Computed values

When I trapped at a vacancy in Pd (Fm-3m) (I next to 12 Pd) is calculated with DFT (r2SCAN) (remark: run without spin, though r2SCAN would give the crystal moments), the closest I-Pd contact is 2.82 Å and the I offset from the closest perfect-lattice Pd position (a vacancy) is 0.00 Å.